Computed values

Within HSE06, TaMoRuCo2Rh3 (Pm) is found to have a formation energy of -0.15 eV per atom.
Within r2SCAN+D4, BiInRb2Br4Cl2 (P1) (remark: doubtful: it includes the strain energy of another functional's geometry) is found to have an energy of mixing from Rb2InBiCl6 and Rb2InBiBr6 in the R3 structure of 0.404 meV/atom.